Computed values

Compound; Space group; System; Theory; Remark; Result
hexagonal ZnS; P63mc, No. 186; -; r2SCAN; signs depend on the cell's orientation; "d33 (SHG) 11.5 pm/V; d31 (SHG) -5.53 pm/V"
YLF (YLiF4); -; -; r2SCAN; -; ε_s 7.7
orthorhombic AgP2O6; Cmcm, No. 63; -; r2SCAN and HSE06; -; ε_s 8.0
monoclinic Zn3SeS2; Cc, No. 9; T = 300 K; r2SCAN; -; "phonon thermal conductivity (κ_ph) 18 W/m-K; κ_L (isotopically pure) 19 W/m-K; lattice thermal conductivity at a grain size of 100 nm 6.3 W/m-K; phonon thermal diffusivity D_ph 9.7 mm²/s; isochoric heat capacity per unit volume 1.85 MJ/(m³ K); heat-capacity-weighted anharmonic linewidth-to-frequency ratio in percent 1.5"
tetragonal MnTl2GeTe4; I-42m, No. 121; T = 300 K; r2SCAN+rVV10; -; "heat-carrier mean free path (median) 3.3 nm; median group velocity of heat-carrying phonons 1.2 km/s; median lifetime of heat-carrying phonons 3.1 ps"
orthorhombic Sc2TeSe2; Immm, No. 71; electron transport; r2SCAN+SOC; The undoped crystal's own electrons and holes change the coefficient by 10 μV/K or more up to 10¹⁹ per cm³ at 900 K, and the second set's often at heavier doping and lower temperature too. Those values hang on the gap, and on giving electrons and holes the same relaxation time. r2SCAN usually makes a gap too narrow. HSE06 gives these bands a gap of 1.16 eV; "Seebeck coefficient α for a doping density of 1e+18/cm³ at 600 K -641 μV K⁻¹; Seebeck coefficient α for a doping density of 1e+19/cm³ at 600 K -446 μV K⁻¹; Seebeck coefficient α for a doping density of 1e+20/cm³ at 600 K -256 μV K⁻¹; Seebeck coefficient α for a doping density of 1e+21/cm³ at 600 K -97 μV K⁻¹"
monoclinic Zn2Cd2TeSe3; C2, No. 5; -; r2SCAN+rVV10; without LO-TO splitting; maximum zone-center phonon frequency (no LO-TO splitting) 214 cm⁻¹
irarsite (IrAsS); P213, No. 198; -; r2SCAN; -; "wavenumber ν̃ of the most intense IR line 278 cm⁻¹; maximum IR mode intensity 215 km/mol; infrared intensity sum 565 km/mol; highest LO frequency of the IR-active modes 393 cm⁻¹"
Ca3CrN4; Pnma; holes; r2SCAN+SOC; -; "Seebeck coefficient α for a doping density of 1e+18/cm³ at 300 K 596 μV K⁻¹; Seebeck coefficient α for a doping density of 1e+19/cm³ at 300 K 399 μV K⁻¹; Seebeck coefficient α for a doping density of 1e+20/cm³ at 300 K 208 μV K⁻¹; Seebeck coefficient α for a doping density of 1e+21/cm³ at 300 K 64 μV K⁻¹"
tetragonal BaGe2As2; P42mc, No. 105; T = 600 K; r2SCAN+rVV10; -; "frequency ω at which the normalized cumulative κ_L of 100 nm grains reaches 50% 34 cm⁻¹; frequency ω at which the normalized cumulative κ_L of 100 nm grains reaches 90% 95 cm⁻¹"
hexagonal BiBaNa; P-62m, No. 189; -; r2SCAN+SOC; The undoped crystal's own electrons and holes change the coefficient by 10 μV/K or more up to 10¹⁸ per cm³ at 600 K and up to 10¹⁹ at 900 K, and the second set's often at heavier doping and lower temperature too. Those values, of which some even have their sign reversed, hang on the gap, and on giving electrons and holes the same relaxation time. r2SCAN usually makes a gap too narrow. HSE06 gives these bands a gap of 0.47 eV; "undoped electrical conductivity over relaxation time along the a axis at 300 K 1.5e-05 ×10¹⁸ per Ω m s; undoped electrical conductivity over relaxation time along the a axis at 600 K 0.0086 ×10¹⁸ per Ω m s; undoped electrical conductivity over relaxation time along the a axis at 900 K 0.091 ×10¹⁸ per Ω m s; intrinsic c-axis conductivity normalised by the relaxation time τ at 300 K 1.8e-05 ×10¹⁸ per Ω m s; intrinsic c-axis conductivity normalised by the relaxation time τ at 600 K 0.012 ×10¹⁸ per Ω m s; intrinsic c-axis conductivity normalised by the relaxation time τ at 900 K 0.17 ×10¹⁸ per Ω m s"
monoclinic ScLaGe2O7; C2, No. 5; electron transport; HSE06+SOC; -; "Seebeck coefficient α for a doping density of 1e+18/cm³ at 900 K -544 μV K⁻¹; Seebeck coefficient α for a doping density of 1e+19/cm³ at 900 K -347 μV K⁻¹; Seebeck coefficient α for a doping density of 1e+20/cm³ at 900 K -164 μV K⁻¹"